Computed values

Compound, Space group, Theory, Result
VMoF6 (vanadium molybdenum fluoride), "R-3, no. 148", PET-OMat-S (machine-learned potential), C44 34.38 GPa; VRH Poisson's ratio 0.022; longitudinal sound speed in the polycrystalline material 3.325 km s⁻¹; S-wave velocity of the polycrystalline material 2.324 km s⁻¹; θ_D^el 306.8 K
Ba5Sr3Ca2Zn2 intermetallic, "Imm2, no. 44", r²SCAN, DOS within ~0.4 eV of E_F 1.194 states/eV per atom; Hill-averaged shear modulus G_H 7.94 GPa; Young's modulus E in the Hill approximation 19.86 GPa; ΔE_mix vs. P4/mmm Ba4CaZn and P4/mmm Sr4CaZn -2.014 meV atom⁻¹; VRH Poisson's ratio 0.251; longitudinal sound speed in the polycrystalline material 2.681 km s⁻¹